Computed values

## BiSe2 in C2/m
r2SCAN+rVV10 shifted to the HSE06 gap results
long-wavelength limit of the optical refractive index n_∞: 3.84
electronic part of the relative permittivity (ε_el): 14.7
n at 589 nm: 4.34
static electronic birefringence: 0.517
double refraction for 589 nm light: 1.460
photon energy at which the direct absorption coefficient reaches 1 μm⁻¹: 1.13 eV